| formula | functional | remark | result |
|---|---|---|---|
| elementary step Si₂H₆* → 2SiH₃* on the Mo(111) surface | optB88-vdW//rev-vdW-DF2 | the same calculation in rev-vdW-DF2 missed its lab check; it probably has a faster way to split | activation barrier from the adsorbed reactant 0.07 eV; energy of the transition state relative to the gas-phase reactant -1.80 eV |
| RuCl₂* dissociation to RuCl* + Cl* at the (0001) surface of ruthenium | optB88-vdW//rev-vdW-DF2 | the same calculation in rev-vdW-DF2 missed its lab check | activation barrier from the adsorbed reactant 0.33 eV |